Computed values

LaOs2B2 (space group Fddd), partner: Ag(111), face: (1 0 0) | a learned potential, on a structure that it relaxed and DFT didn't | work of adhesion to Ag(111) from a machine-learning potential (structure relaxed with the potential, not with DFT) 2.23 J/m2